Calculated properties

compound	space group	case	theory	result
CaBe2As2	P-3m1, trigonal	(11-20) surface plane, 7.7 Å film	PBEsol	ionization potential (IP) 4.13 eV
Ta3Mo	Fm-3m, cubic	-	PBEsol	volume 17.0 Å3/atom
GaAlN2	P3m1, trigonal	Sn dopant on an Al site (Sn_Al) (site 2 of 2), 1 in 8	PBEsol	lattice parameter along the a axis 3.178 Å; c lattice constant 10.33 Å; average distance from the dopant site to its 4 nearest neighbors 2.107 Å; relative change in volume per atom 3.484 %
SnSiGe2	I-42d, tetragonal	(110) surface plane, 4.2 Å film, hydrogen-capped	PET-OMat-S (machine-learned potential)	surface energy referenced to the bulk and molecular H2 0.234 J m⁻²